Calculated properties

formula	symmetry	system	theory	remark	result
Fe3Co4	R-3m, #166	-	revPBE	-	density of states N(E) averaged over approximately E_F ± 0.2 eV 1.590 states/eV per atom
Pt	Fm-3m	-	SCAN	-	density of states N(E) averaged over approximately E_F ± 0.2 eV 1.619 states/eV per atom; Fermi velocity averaged over the Fermi surface 4.678 10⁵ m/s
MnFe2Ni3	C2/m	-	PBEsol	-	density of states N(E) averaged over approximately E_F ± 0.2 eV 1.383 states/eV per atom; spin polarization ratio near the Fermi energy 0.73 %; largest on-site spin moment 2.140 μB
trigonal platinum dibismuthide	P31m, #157	-	WC	-	density of states N(E) averaged over approximately E_F ± 0.2 eV 0.398 states/eV per atom
In2SbBi	P21/m, #11	under biaxial strain of +2.4% in the (001) plane	PBEsol	-	density of states N(E) averaged over approximately E_F ± 0.2 eV 0.267 states/eV per atom; mean in-plane stress (negative in compression) 1.028 GPa
RuCuAg	I4mm, #107	under biaxial strain of +1.5% in the (110) plane	WC	-	density of states N(E) averaged over approximately E_F ± 0.2 eV 0.884 states/eV per atom; Fermi velocity averaged over the Fermi surface 3.945 10⁵ m/s
Ge2InSbTe5	P3m1, #156	-	r²SCAN	-	density of states N(E) averaged over approximately E_F ± 0.2 eV 0.273 states/eV per atom
MoReS4	R3m, #160	-	WC	doubtful: the average over energy may be far from the value at the Fermi level itself, and can even change the other way	density of states N(E) averaged over approximately E_F ± 0.2 eV 0.668 states/eV per atom
TaRuCoAl	P4mm	-	PBEsol	-	density of states N(E) averaged over approximately E_F ± 0.2 eV 0.568 states/eV per atom; Fermi velocity averaged over the Fermi surface 3.288 10⁵ m/s; shear modulus (VRH average) 95.71 GPa; Young's modulus (Voigt–Reuss–Hill average) 251.5 GPa; elastic constant C11 328.4 GPa; elastic constant C12 189.1 GPa
Cr3Si-type triniobium aluminide	-	-	PBEsol	-	density of states N(E) averaged over approximately E_F ± 0.2 eV 1.526 states/eV per atom
NiSnS2	P-3m1, #164	-	LAK	-	density of states N(E) averaged over approximately E_F ± 0.2 eV 0.685 states/eV per atom; Fermi velocity averaged over the Fermi surface 4.667 10⁵ m/s
CoCuAl2	P4/mmm, #123	-	PBE	-	density of states N(E) averaged over approximately E_F ± 0.2 eV 0.361 states/eV per atom; Fermi velocity averaged over the Fermi surface 5.984 10⁵ m/s; spin polarization ratio near the Fermi energy 1.93 %; largest on-site spin moment 0.528 μB
CdGa9	Amm2, #38	at 2.5 GPa	LDA	-	density of states N(E) averaged over approximately E_F ± 0.2 eV 0.367 states/eV per atom
Ti3VSi2Ge2	Pmmm, #47	-	PBE	doubtful: the average over energy may be far from the value at the Fermi level itself, and can even change the other way	density of states N(E) averaged over approximately E_F ± 0.2 eV 0.679 states/eV per atom
TiMoRuCo	Pmmm, #47	using the WMoRuCo cell parameters	PBEsol	-	density of states N(E) averaged over approximately E_F ± 0.2 eV 1.286 states/eV per atom; Fermi velocity averaged over the Fermi surface 3.780 10⁵ m/s; largest on-site spin moment 0.001 μB
Pd2GeSi	P21/m	-	PBEsol	-	density of states N(E) averaged over approximately E_F ± 0.2 eV 0.286 states/eV per atom
thorium monosilicide	P63/mmc, #194	ε_[0001] = +1.5%, uniaxial	LDA	-	density of states N(E) averaged over approximately E_F ± 0.2 eV 0.438 states/eV per atom; Fermi velocity averaged over the Fermi surface 2.660 10⁵ m/s; strain energy 3.886 meV atom⁻¹; uniaxial stress (tension positive) 2.527 GPa
Pd2AuAg	Fm-3m, #225	using the Pd2AuIn cell parameters	PBE	doubtful	density of states N(E) averaged over approximately E_F ± 0.2 eV 0.528 states/eV per atom; Fermi velocity averaged over the Fermi surface 3.468 10⁵ m/s
Ti3HfCN3	R3m, #160	-	optB88-vdW	-	density of states N(E) averaged over approximately E_F ± 0.2 eV 0.360 states/eV per atom
Mo2Re2ZnAl	Cm, #8	under biaxial strain of +2.4% in the (100) plane	PBE	-	density of states N(E) averaged over approximately E_F ± 0.2 eV 0.601 states/eV per atom; strain energy 16.12 meV atom⁻¹; mean in-plane stress (negative in compression) 6.915 GPa
NaAlSi	P4/nmm	-0.75% uniaxial strain along [001]	LDA	-	density of states N(E) averaged over approximately E_F ± 0.2 eV 0.141 states/eV per atom; strain energy 0.190 meV atom⁻¹; uniaxial stress (tension positive) -0.497 GPa
Mo2CoS4	C2/m, #12	under biaxial strain of +0.5% in the (001) plane	GFN1-xTB (tight binding)	-	density of states N(E) averaged over approximately E_F ± 0.2 eV 0.782 states/eV per atom; strain energy 0.626 meV atom⁻¹; mean in-plane stress (negative in compression) 0.650 GPa
Ti2PdNiSi4	Pm, #6	-	AM05	-	density of states N(E) averaged over approximately E_F ± 0.2 eV 0.455 states/eV per atom
LaYTe6	Amm2, #38	-	PBE	doubtful	density of states N(E) averaged over approximately E_F ± 0.2 eV 0.264 states/eV per atom